Formula	Symmetry	Theory	net spin moment [μB/atom]
Sc₄Ni₂C	Fd3̄m	PBEsol	0.00